First-principles data

1. MoGeAs (P4/nmm): MACE-MPA-0 (machine-learned potential) heat of formation -0.09 eV atom⁻¹
2. intermetallic YTiIrZn (F-43m): LAK heat of formation -0.50 eV atom⁻¹
3. CdAlSbS (R3m): r²SCAN+rVV10 (remark: doubtful: it includes the strain energy of another functional's geometry) heat of formation -0.57 eV atom⁻¹
4. ordered Na0.5Li1.5S (P-4m2): HSE06 hybrid DFT (remark: doubtful: it includes the strain energy of another functional's geometry) heat of formation -1.32 eV atom⁻¹
5. intermetallic Pt4Cu (I4/mmm): r²SCAN+SOC heat of formation -0.05 eV atom⁻¹
6. intermetallic ScRhPtAu (Pmmm): r²SCAN-L (remark: doubtful: it includes the strain energy of another functional's geometry) heat of formation -0.77 eV atom⁻¹
7. titanium niobium nitride TiNb2N3 (Cm): revTPSS (remark: doubtful: it includes the strain energy of another functional's geometry) heat of formation -1.32 eV atom⁻¹
8. CuAgIn2S2Se2 (P1): HSE06 hybrid DFT heat of formation -0.58 eV atom⁻¹
9. Fe2Sb2O7 (C2/m): rMS-RPBEl (remark: not the ground state; doubtful: it includes the strain energy of another functional's geometry) heat of formation -0.99 eV atom⁻¹
10. platinum nickel telluride PtNiTe4 (C2/m): rVV10 heat of formation -0.25 eV atom⁻¹
11. Ga2Si4O11 (P-1): r²SCAN+rVV10 heat of formation -2.70 eV atom⁻¹
12. Ti2Al (Cmcm): PET-OMat-S (machine-learned potential) heat of formation -0.31 eV atom⁻¹
13. intermetallic La2Pt2Al (Immm): MACE-MPA-0 (machine-learned potential) heat of formation -1.07 eV atom⁻¹
14. barium yttrium sulfide BaY2S3 (P-3m1): SevenNet-l3i5 (machine-learned potential) heat of formation -2.01 eV atom⁻¹
15. intermetallic ZnPd2Cu (Fm-3m): HSE06 hybrid DFT heat of formation -0.55 eV atom⁻¹
16. cobalt zinc tin oxide CoZnSn2O6 (R3): r2SCAN meta-GGA heat of formation -1.62 eV atom⁻¹
17. ZrPtS3Te (P3m1): r²SCAN+rVV10+SOC heat of formation -1.12 eV atom⁻¹
18. Cd3Zn4S6Se (R3m): r2SCAN meta-GGA heat of formation -0.87 eV atom⁻¹
19. intermetallic NbRhCo4 (F-43m): r²SCAN+rVV10 heat of formation -0.17 eV atom⁻¹
20. intermetallic MgLa2Y (P4/mmm): GGA-PBEsol heat of formation 0.00 eV atom⁻¹
21. Ca3ZnO4 (I4/mmm): MACE-MPA-0 (machine-learned potential) heat of formation -2.64 eV atom⁻¹
22. zirconium vanadium oxide ZrVO4 (Pc): DFT-LDA (remark: doubtful: it includes the strain energy of another functional's geometry) heat of formation -3.25 eV atom⁻¹
23. TlInSeI6 (I-4): TM heat of formation -0.43 eV atom⁻¹
24. stannite Cu2CdSnTe4: AM05 (remark: doubtful: it includes the strain energy of another functional's geometry) heat of formation -0.08 eV atom⁻¹
25. barium thallium tantalum oxide Ba2TlTaO6 (Fm-3m): DFT-LDA (remark: doubtful: it includes the strain energy of another functional's geometry) heat of formation -2.81 eV atom⁻¹
26. scandium carbide Sc3C (R-3m): r2SCAN meta-GGA heat of formation -0.39 eV atom⁻¹
27. intermetallic Ti5Ga (Cmmm): MACE-MPA-0 (machine-learned potential) heat of formation -0.20 eV atom⁻¹
28. intermetallic Pd2AuAl (P4/mmm): HSE06 hybrid DFT heat of formation -0.76 eV atom⁻¹
29. Mo5Si (Cmmm): WC (remark: doubtful: it includes the strain energy of another functional's geometry) heat of formation -0.07 eV atom⁻¹
30. intermetallic CuPtAgAl (F-43m): GGA-PBEsol heat of formation -0.31 eV atom⁻¹
31. ordered ZrAl0.5In0.5 (I4/mmm): r²SCAN+SOC heat of formation -0.45 eV atom⁻¹
32. ordered Hf0.25Ti0.25Zr0.5S1.5Se0.5 (Cm): r²SCAN+D3(BJ) heat of formation -1.72 eV atom⁻¹